Calculated properties

| Compound | Space group | System | Theory | Remark | Enthalpy of formation [eV atom⁻¹] | observed |
|---|---|---|---|---|---|---|
| MgMn6SnGe5 | P-6m2 | - | r2SCAN+rVV10 | doubtful: it includes the strain energy of another functional's geometry | -0.1 | - |
| PbSnI6 | R3 | - | PBE+D3(BJ) | - | -0.8 | - |
| Na5Cl3Br2 | C2/m | - | MACE-MPA-0+D3(BJ) (machine-learned potential) | - | -2.0 | - |
| Na2SO4 | Cmcm | - | DFT (PBE) | doubtful: it includes the strain energy of another functional's geometry | -1.8 | formation enthalpy = -330.9 kcal/mol, or -2.0499 eV/atom (III, 298 K) |
| Ba2SnPbO6 | I4/m | - | DFT (PBE) | - | -1.9 | - |
| CdZn2O3 | Cm | - | RPBE | - | -1.3 | - |
| HfZrTi2N4 | R-3m | - | PET-MAD-S 1.6 (machine-learned potential) | - | -1.9 | - |
| Li4AgCuSb2 | R3m | - | SevenNet-l3i5 (machine-learned potential) | - | -0.4 | - |
| NaLi3H4 | Pm-3m | - | DFT (PBEsol) | - | -0.3 | - |
| MoCr2Ge6 | C222 | - | DFT (PBEsol) | doubtful: it includes the strain energy of another functional's geometry | 0.0 | - |
| InGaAs2 | Amm2 | - | PBE+D3 | doubtful: it includes the strain energy of another functional's geometry | -0.3 | - |
| Ga5Al3N3SbAs4 | P3m1 | - | DFT (PBE) | doubtful: it includes the strain energy of another functional's geometry | -0.2 | - |
| InGa2P3 | Cmc2_1 | - | DFT (PBE) | - | -0.3 | - |
| B3C6P2N | P1 | - | DFT (PBEsol) | - | 0.1 | - |
| YSc2In2N5 | Immm | - | DFT (PBE) | doubtful: it includes the strain energy of another functional's geometry | -1.0 | - |
| Ga6P3Sb2As | Pm | - | MACE-MPA-0 (machine-learned potential) | - | -0.3 | - |
| CsRbZn2Br6 | P-6m2 | - | DFT (PBEsol) | - | -1.4 | - |
| Ti2GeSi3 | P2/c | - | DFT (PBEsol) | - | -0.6 | - |
| ZrTiSi4 | F222 | - | DFT (PBE) | - | -0.5 | - |
| MoSiC2 | P6_3mc | - | r2SCAN meta-GGA | - | 0.2 | - |
| SrMgF4 | Cmc21 | - | DFT-LDA | doubtful: it includes the strain energy of another functional's geometry | -4.1 | - |
| Rb3AuGe4 | Pmmn | - | MACE-MPA-0 (machine-learned potential) | - | -0.3 | - |
| thorium digermanide | Cmcm | - | DFT (PBEsol) | - | -0.6 | - |
| Sc2AlInSi4O14 | C2 | - | DFT (PBE) | doubtful: it includes the strain energy of another functional's geometry | -2.8 | - |
| Sb2SeTe2 | Cm | - | MACE-MPA-0 (machine-learned potential) | doubtful: it includes the strain energy of another functional's geometry | -0.2 | - |
| IrSbTe | Pca2_1 | - | PET-OMat-S (machine-learned potential) | - | -0.4 | - |
| Sb8TeS11 | - | sheet | DFT-LDA | - | -0.2 | - |
| TaNbC2 | P-6m2 | - | SevenNet-0 (machine-learned potential) | - | -0.2 | - |
| Bi2Sb2Se3Te3 | C2/m | sheet, 1 layer | PBEsol+D3 | doubtful: it includes the strain energy of another functional's geometry | -0.2 | - |
| Ga3Al2AsSb4 | Imm2 | - | PBEsol+D3 | - | -0.1 | - |
| K4AgAuSbAs | Cm | - | vdW-DF-C09 | - | -0.5 | - |
| TaMoN2 | Pmm2 | - | DFT (PBE) | - | -0.7 | - |